Computed values

Q: What does r2SCAN ΔSCF give for Al on Si's site in 4H-SiC in P63mc (4H polytype, charge -1, on the Si site with 4 C at 1.89 to 1.90 Å, atom: Si with 4 C at 1.85 to 1.90 Å, 3.1 Å from the defect) (remark: such values missed their lab check; the frozen core may make Si's shifts 10 to 20% too large)?
A: The core-level Si 2p binding-energy shift (relative to the same site in the perfect crystal) is -0.49 eV, the core-level Si 2p binding-energy shift (relative to the mean over Si's sites in the perfect crystal) is -0.48 eV, the initial-state part of the Si 2p shift (relative to the same site in the perfect crystal) is -0.50 eV and the final-state (screening) part of the Si 2p shift (relative to the same site in the perfect crystal) is 0.01 eV.

Task: estimate the HSE06 ΔSCF result for the mean line of the regular Si atoms inside the amorphous SiO2 on the channel's upper face in a stack of Al-doped HfO₂/SiO₂ gate stack on Si(001) (remark: one small model of the interface; the frozen core made Si's shifts 12% too large in test molecules; includes this model's interface dipole).
Answer: core-level Si 2p binding-energy shift (relative to the mean line inside the Si) 3.48 eV

Task: estimate the PBEsol ΔSCF on HSE06 geometries result for a Si atom (bonded to 2 O at 1.61 to 1.62 Å, 1 Si at 2.31 Å and 1 Ge at 2.38 Å; bonded to the added O; 0.9 Å into the Si0.75Ge0.25 from the interface) at interstitial O (charge 0; 0.3 Å into the Si0.75Ge0.25 from the interface) in a stack of SiO₂/Si₀.₇₅Ge₀.₂₅(110) system with the in-plane lattice parameter fixed to that of Si (remark: atoms' shifts narrowly missed their lab check; one small model of the interface; the frozen core made Si's shifts 12% too large in test molecules).
Answer: core-level Si 2p binding-energy shift (relative to the mean line inside the Si0.75Ge0.25 without the defect) 1.29 eV, initial-state part of the Si 2p shift (relative to the mean line inside the Si0.75Ge0.25 without the defect) 0.55 eV and final-state (screening) part of the Si 2p shift (relative to the mean line inside the Si0.75Ge0.25 without the defect) 0.74 eV

Task: estimate the HSE06 ΔSCF result for a Si atom (bonded to 1 H at 1.50 Å, 1 O at 1.74 Å and 3 Si at 2.39 to 2.50 Å; bonded to the added H; 0.8 Å into the Si from the interface) at interstitial H (charge -1; at the interface) in a stack of structural model 2 of SiO₂ on (001)-oriented Si (remark: atoms' shifts narrowly missed their lab check; one small model of the interface; the frozen core made Si's shifts 12% too large in test molecules).
Answer: core-level Si 2p binding-energy shift (relative to the mean line inside the Si without the defect) 0.13 eV